[DFT-HSE06] YPt2GaGe (100) in P4/nmm, 6.2 Å thin film: density of electronic states g(E) within roughly 0.2 eV on either side of the Fermi level = 0.426 states/eV per atom
[DFT-r2SCAN] ScIr2In in Fm-3m (remark: doubtful: the average over energy may be far from the value at the Fermi level itself, and can even change the other way): density of electronic states g(E) within roughly 0.4 eV on either side of the Fermi level = 0.301 states/eV per atom
[r2SCAN+D3(BJ)] UNI in P4/nmm, 2D sheet, number of layers: 2: maximum atom-resolved spin moment = 1.619 μ_B
[rVV10] VSn2TaSe8 in P2/m, tellurium substitutional on selenium (Te_{Se}) (next to 1 Sn and 2 Ta), sublattice concentration 1/16 (remark: doubtful: the cells may differ in a second way, such as a distortion that only some of them made, so their differences needn't come from the stated change): spin polarization near EF = 16.82 %, total magnetic moment per cell = 1.034 μ_B, maximum atom-resolved spin moment = 0.711 μ_B
[DFT-PBEsol] Mg2Cd2ZnS5 in Imm2, (100) surface, 4.0 Å film: E_vac − E_VBM = 6.15 eV
[WC] delta-AuSn, silver substitutional on gold (Ag_{Au}), Ag doping level: 12.5%: density of electronic states g(E) within roughly 0.4 eV on either side of the Fermi level = 0.375 states/eV per atom
[r2SCAN+SOC] BaInP (100) in Pnma, 15.2 Å thin film: calculated Eg = 0.00 eV
[DFT-r2SCAN] Te4O9 in R-3, zirconium substitutional on tellurium (Zr_{Te}) (6-fold site), sublattice concentration 1/8 (remark: doubtful: it includes the strain energy of another functional's geometry): substitution energy E_sub = -4.68 eV
[r2SCAN+D3(BJ)] ZrNbSn2Se8 in Pm: D_calc = 5.668 g cm⁻³, average nearest-neighbor distance ⟨dNN⟩ = 2.637 Å, a = 6.718 Å, unit-cell parameter b = 3.738 Å, c = 12.29 Å, lattice angle β of the conventional cell = 90.05 deg
[rev-vdW-DF2] Ge2SSe in Pmc21, sheet, 1 layer: electron effective mass = 0.24 m_e
[DFT-r2SCAN] MgVO3 (110) in Cmcm, 14.0 Å thin film: net magnetic moment μ = 0.20 μ_B/atom
[DFT-r2SCAN] Nb4CoIr3Pb4 in P-43m: elastic-constant Debye temperature TD = 268.1 K
[DFT (LDA)] ordered In0.4Al0.6P0.8Sb0.2 (11-20) in R3m, 8.2 Å thin film (remark: doubtful: it includes the strain energy of another functional's geometry): γ_surf = 0.82 J/m^2
[MACE-MPA-0 (machine-learned potential)] NbAuAl in P6_3/mmc: lowest Γ-point phonon frequency excluding acoustic modes (imaginary reported as negative) = 82.21 cm⁻¹
[DFT-PBEsol] CdCoOS (100) in P4/nmm, 11.2 Å thin film: net magnetic moment μ = 0.52 μ_B/atom
[mBEEF] Ga5N2PAs2 in R3m, sulfur substitutional on arsenic (S_{As}) (site 2 of 2), sublattice concentration 1/8 (remark: doubtful: it includes the strain energy of another functional's geometry): substitution energy E_sub = -0.62 eV
[DFT-PBEsol] Rh3Co4 in R3m, (11-20) surface, 5.2 Å film: net magnetic moment μ = 1.30 μ_B/atom
[HSE06+D3(BJ)] Nb2Te in P4/nmm, S substituting for Te, 1 in 8: substitution energy E_sub = -1.23 eV
[MS-PBEl] HfPdSb (010) in Pnma, 10.9 Å thin film: electron work function = 4.06 eV
[DFT-HSE06] Cu2CdGeS2Te2 in Fmm2, neutral cadmium on the copper site (Cd_{Cu}), 32-atom cell, μi = μi(pure element) (remark: doubtful: it includes the strain energy of another functional's geometry): E_f = 0.78 eV
[DFT-r2SCAN] FeSi-type PdAl, manganese substitutional on palladium (Mn_{Pd}), sublattice concentration 1/32: a = 4.869 Å, average bond length at the dopant site (13 nearest neighbors) = 2.800 Å, change in cell volume per atom = 0.271 %
[DFT-r2SCAN] Ag4TeO4S in P2_13, tin substitutional on sulfur (Sn_{S}), sublattice concentration 1/4: a = 8.801 Å, average bond length at the dopant site (4 nearest neighbors) = 1.955 Å, change in cell volume per atom = 2.065 %
[DFT-HSE06] Y5PdAl4 in P4/mmm, neutral yttrium on the aluminum site (Y_{Al}) (8-fold site), 40-atom cell, μi = μi(pure element) (remark: doubtful: it includes the strain energy of another functional's geometry): E_f = 1.77 eV
[DFT-PBEsol] CoNi3CuAl5 in P4mm, neutral nickel on the copper site (Ni_{Cu}), 40 atoms per supercell: density of electronic states g(E) within roughly 0.4 eV on either side of the Fermi level = 0.428 states/eV per atom, spin polarization near EF = 2.86 %, total magnetic moment per cell = 1.043 μ_B, maximum atom-resolved spin moment = 0.305 μ_B
[PBEsol+DMFT] FeCo2Pd2 in Cm: largest screened d-shell local moment in the paramagnetic phase = 2.423 μ_B, maximum short-time (τ = 0) d-shell moment = 2.710 μ_B
[DFT-HSE06] RhPt8Al2 in C2/m, (001) surface, 5.9 Å film: calculated Eg = 0.00 eV
[DFT-HSE06] Tl2CO3 in C2/m: formation energy per atom = -1.16 eV atom⁻¹ [experiment: formation enthalpy -700 kJ/mol (298 K)]
[TPSS] ordered Mo0.5W0.5Pt in C2/m (remark: doubtful: it includes the strain energy of another functional's geometry): formation energy per atom = -0.29 eV atom⁻¹
[DFT-r2SCAN] V3C2 in Cmcm: density of electronic states g(E) within roughly 0.4 eV on either side of the Fermi level = 0.477 states/eV per atom
[rVV10] SnPt2SSe5 in P3m1, phosphorus substitutional on sulfur (P_{S}), sublattice concentration 1/4: substitution energy E_sub = 0.56 eV
[WC] La2Pt2Ga3Ge3 in C2: density of electronic states g(E) within roughly 0.4 eV on either side of the Fermi level = 0.305 states/eV per atom
[DFT-HSE06] TiSiNbGe3 in C2, neutral missing germanium atom (V_{Ge}) (next to 6 Ge, 2 Nb, 3 Si and 3 Ti), 36 atoms per supercell: density of electronic states g(E) within roughly 0.4 eV on either side of the Fermi level = 0.271 states/eV per atom